NbW₂ (space group Cmmm, no. 65), (100) surface, 9.5 Å film; r2SCAN+SOC (remark: doubtful: it includes the strain energy of another functional's geometry); E_surf 3.80 J m⁻²
MgIrP (space group Pnma, no. 62), (100) surface, 12.7 Å film; PET-OMat-S (machine-learned potential); E_surf 1.15 J m⁻²